Computed values

Calculations on Si on Zr's site next to Ti on Zr's site in monoclinic ZrO2 [P21/c] (charge -1, spin 1/2, about C1 symmetry, nucleus: O with 1 Ti at 2.01 Å and 2 Zr at 2.08 to 2.12 Å, 2.01 Å from the atom with the most spin) with r²SCAN on HSE06 geometries (remark: in a test radical the isotropic part was over 25% off the all-electron value) yield an isotropic ¹⁷O hyperfine coupling a of 2.89 MHz and an axial ¹⁷O hyperfine coupling b (A∥ = a + 2b) of -2.11 MHz.
Calculations on the F–Ba complex (FO–BaHf) in monoclinic hafnium oxide (charge 0, spin 1/2, on the O site with 3 Hf at a mean 2.08 Å, about C1 symmetry, nucleus: O with 3 Hf at 2.00 to 2.88 Å, 1 O at 2.04 Å and 1 Ba at 2.45 Å, 2.04 Å from the atom with the most spin) with PBEsol on HSE06 geometries (remark: this charge is never the stable one) yield an isotropic ¹⁷O hyperfine coupling a of -46.9 MHz, an axial ¹⁷O hyperfine coupling b (A∥ = a + 2b) of -65.1 MHz, a quadrupole coupling eQVzz/h of ¹⁷O of -5.57 MHz and a net spin on the atom (in its Voronoi cell) of 0.400 electrons.
Calculations on C on O's site next to Si on Al's site in α-Al2O3 [R-3c] (charge 0, spin 1/2, about C1 symmetry, nucleus: O with 4 Al at 1.85 to 1.97 Å, 2.74 Å from the atom with the most spin) with DD-PBE0 on HSE06 geometries yield an isotropic ¹⁷O hyperfine coupling a of -25.0 MHz, an axial ¹⁷O hyperfine coupling b (A∥ = a + 2b) of -5.12 MHz, a quadrupole coupling eQVzz/h of ¹⁷O of 2.32 MHz and a net spin on the atom (in its Voronoi cell) of 0.035 electrons.
Calculations on the S–Mg complex (SO–MgGa) in monoclinic gallium oxide (charge 0, spin 1/2, on the O site with 3 Ga at a mean 1.91 Å and the Ga site with 6 O at a mean 2.00 Å, about C1 symmetry, nucleus: O with 3 Ga at 1.88 to 2.04 Å, 2.49 Å from the atom with the most spin) with HSE (remark: this charge is never the stable one) yield an isotropic ¹⁷O hyperfine coupling a of -90.1 MHz, an axial ¹⁷O hyperfine coupling b (A∥ = a + 2b) of -43.2 MHz, a quadrupole coupling eQVzz/h of ¹⁷O of 3.75 MHz, a field-gradient asymmetry η of 0.60, a net spin on the atom (in its Voronoi cell) of 0.261 electrons and a net s spin on the atom (in its PAW sphere) of 0.012 electrons.
With r²SCAN on HSE06 geometries, we obtain for the F–B complex (FO–BMg) in magnesium oxide (charge -1, spin 1/2, about Cs symmetry, nucleus: O with 6 Mg at 2.09 to 2.13 Å, 3.02 Å from the atom with the most spin, mean of 2 alike) (remark: in a test radical the isotropic part was over 25% off the all-electron value) an isotropic ¹⁷O hyperfine coupling a of -15.9 MHz and an axial ¹⁷O hyperfine coupling b (A∥ = a + 2b) of -1.64 MHz.
Calculations on Cd on Ge's site in rutile GeO2 [P42/mnm] (charge 0, spin 1, about D2h symmetry, nucleus: O with 2 Ge at 1.84 to 1.87 Å and 1 Cd at 2.06 Å, 2.06 Å from the atom with the most spin, mean of 4 alike) with HSE yield an isotropic ¹⁷O hyperfine coupling a of -22.3 MHz, an axial ¹⁷O hyperfine coupling b (A∥ = a + 2b) of -21.7 MHz, a quadrupole coupling eQVzz/h of ¹⁷O of 9.30 MHz, a field-gradient asymmetry η of 0.15, a net spin on the atom (in its Voronoi cell) of 0.250 electrons and a net s spin on the atom (in its PAW sphere) of 0.007 electrons.
Calculations on a Cu atom occupying an Y lattice site (CuY) in cubic yttrium oxide [No. 206] (charge +2, spin 1, on the Y site with 6 O at a mean 2.28 Å, about C1 symmetry, nucleus: O with 1 Cu at 1.89 Å and 3 Y at 2.35 to 2.77 Å, 3.0 Å from the atom with the most spin) with HSE (remark: a lower, rearranged state exists) yield an isotropic ¹⁷O hyperfine coupling a of -2.50 MHz, an axial ¹⁷O hyperfine coupling b (A∥ = a + 2b) of -3.27 MHz, a quadrupole coupling eQVzz/h of ¹⁷O of -8.02 MHz, a field-gradient asymmetry η of 0.18, a net spin on the atom (in its Voronoi cell) of 0.036 electrons and a net s spin on the atom (in its PAW sphere) of 0.001 electrons.
With DD-PBE0 on HSE06 geometries, we obtain for the vacancy–Ti complex (VSi–TiHf) in zircon-type hafnium silicate (charge -3, spin 1/2, about Cs symmetry, nucleus: O with 2 Hf at 1.92 to 1.97 Å, 2.6 Å from the atom with the most spin) an isotropic ¹⁷O hyperfine coupling a of -8.17 MHz, an axial ¹⁷O hyperfine coupling b (A∥ = a + 2b) of -3.19 MHz, a quadrupole coupling eQVzz/h of ¹⁷O of 2.06 MHz and a net spin on the atom (in its Voronoi cell) of 0.015 electrons.
Calculations on a Mo atom occupying a Ti lattice site (MoTi) in rutile titanium dioxide (charge 0, spin 1, about C2h symmetry, nucleus: O with 2 Ti at 1.89 to 1.95 Å and 1 Mo at 2.05 Å, 2.05 Å from the atom with the most spin, mean of 2 alike) with PBEsol on HSE06 geometries yield an isotropic ¹⁷O hyperfine coupling a of 2.36 MHz, an axial ¹⁷O hyperfine coupling b (A∥ = a + 2b) of 1.95 MHz and a net spin on the atom (in its Voronoi cell) of 0.064 electrons.
With HSE, we obtain for a Tc atom occupying a Ti lattice site (TcTi) in antiferrodistortive strontium titanate (charge +1, spin 1, about C1 symmetry, nucleus: O with 1 Tc at 1.89 Å, 1 Ti at 2.09 Å and 2 Sr at 2.70 to 2.72 Å, 1.89 Å from the atom with the most spin, mean of 2 alike) (remark: some of the distortion may be the host's own) an isotropic ¹⁷O hyperfine coupling a of -1.41 MHz, an axial ¹⁷O hyperfine coupling b (A∥ = a + 2b) of -7.84 MHz, a quadrupole coupling eQVzz/h of ¹⁷O of 2.58 MHz, a field-gradient asymmetry η of 0.72, a net spin on the atom (in its Voronoi cell) of 0.070 electrons and a net s spin on the atom (in its PAW sphere) of 0.001 electrons.
Calculations on a Hg atom occupying a Si lattice site (HgSi) in α-quartz silica [No. 154] (charge -1, spin 1/2, about C2 symmetry, nucleus: O with 2 Si at 1.62 to 1.63 Å, 4.41 Å from the atom with the most spin, mean of 2 alike) with HSE yield an isotropic ¹⁷O hyperfine coupling a of -0.59 MHz, an axial ¹⁷O hyperfine coupling b (A∥ = a + 2b) of -2.50 MHz, a quadrupole coupling eQVzz/h of ¹⁷O of -4.94 MHz, a field-gradient asymmetry η of 0.39, a net spin on the atom (in its Voronoi cell) of 0.013 electrons and a net p spin on the atom (in its PAW sphere) of 0.012 electrons.
With PBEsol on HSE06 geometries, we obtain for an As atom occupying an O lattice site (AsO) in c-indium oxide (charge +2, spin 1/2, about C1 symmetry, nucleus: O with 4 In at 2.12 to 2.25 Å, 2.95 Å from the atom with the most spin) (remark: this charge is never the stable one) an isotropic ¹⁷O hyperfine coupling a of -12.9 MHz, an axial ¹⁷O hyperfine coupling b (A∥ = a + 2b) of -9.52 MHz, a quadrupole coupling eQVzz/h of ¹⁷O of 1.99 MHz and a net spin on the atom (in its Voronoi cell) of 0.062 electrons.